SnSi4C5 (P3m1), +1.5% uniaxial strain along [11-20]; GGA-PBEsol; lowest zone-centre optic mode frequency (negative when imaginary) 99.51 cm-1; ε$_∞$ (isotropic average) 7.705; zero-frequency electronic refractive index (directional average) 2.776
tetragonal Ti$_2$Ag (I4/mmm), +1.5% [110] uniaxial strain; EAM (force field); lowest zone-centre optic mode frequency (negative when imaginary) 107.4 cm-1